Calculated properties

Tm6Co30P19 (space group No. 174) by r2SCAN => density of states at the Fermi level 0.33 per eV per atom
La2Y3Mg2 (space group No. 65) by r2SCAN => net magnetization 0.00 μB/atom
MgScCrS4 (space group No. 74) by r2SCAN => volume per atom 20.2 A^3/atom
Ba4N2IBr (space group No. 166) by r2SCAN+rVV10 => basal-plane hole effective mass 1.7 m₀, hole effective mass along the c axis 3.1 m₀